Calculated properties

compound & symmetry & case & functional & remark & result \\
\hline
scheelite-type BaWO4 & I41/a & -2.4% uniaxial strain along [001] & PET-OMAD-S (machine-learned potential) & - & energy relative to the unstrained cell 1.727 meV/atom; uniaxial stress, positive in tension -1.371 GPa \\
MgV$_{2}$O$_{2}$F$_{8}$ & No. 12 & -2% biaxial strain in the (001) plane & PET-OMAD-S+D3(BJ) (machine-learned potential) & - & energy relative to the unstrained cell 2.892 meV/atom; mean in-plane stress, positive in tension -1.710 GPa \\
Cd2Hg2Te3S & P1 & -3% uniaxial strain along [001] & DFT-r2SCAN & - & energy relative to the unstrained cell 2.161 meV/atom; uniaxial stress, positive in tension -0.644 GPa \\
Co$_{2}$Ag$_{3}$Cu$_{3}$ & No. 38 & +4.5% shear strain between [010] and [001] & MACE-MPA-0 (machine-learned potential) & - & energy relative to the unstrained cell 5.660 meV/atom; shear stress 2.824 GPa \\
PdS2 & Pnnm & +3.6% biaxial strain in the (100) plane & DFT-r2SCAN & doubtful & energy relative to the unstrained cell 17.52 meV/atom \\
CuTa$_{2}$O$_{6}$ & No. 136 & -4.5% uniaxial strain along [110], other dimensions held & PET-OMat-S (machine-learned potential) & - & energy relative to the unstrained cell 17.18 meV/atom; uniaxial stress, positive in tension -12.73 GPa \\
ordered MgAs$_{0.5}$P$_{3.5}$ & No. 1 & -3% uniaxial strain along [001] & DFT-PBEsol & - & energy relative to the unstrained cell 6.000 meV/atom; uniaxial stress, positive in tension -3.184 GPa \\
ZnGa$_{2}$Se$_{4}$ & No. 227 & -1.5% uniaxial strain along [110] & DFT-PBEsol & - & energy relative to the unstrained cell 1.212 meV/atom; uniaxial stress, positive in tension -1.153 GPa \\